Crystal  Method  Remark  Formation energy referenced to solid Ti and gas-phase CH4, HI and H2 [eV]
Ti(CH3CH(CH2)CH3)I3 adsorbed on Al-terminated Al3Ti(110)  RPBE//rev-vdW-DF2  the same calculation in rev-vdW-DF2 missed its lab check  -0.67